Calculations on the Mg2CdN2 (110) surface in I4/mmm, tetragonal (slab thickness = 4.4 Å) with HSE06 yield an ionization potential of 4.73 eV. With PBEsol, we obtain for the (11-20) surface of Pb3SnS3Se in R3m (8.4 Å film) an ionization potential of 4.43 eV.